Mo (Im-3m), randomly placed interstitial C atoms, 12.0 per 100 lattice sites; DFT (PBEsol); electronic density of states at the Fermi energy, N(EF): 0.69 states/(eV atom)
Ir (#225), hydrogen atoms inserted at random interstitial positions, 12.0 defects per 100 lattice sites; LDA on PBEsol geometries; electronic density of states at the Fermi energy, N(EF): 0.83 states/(eV atom)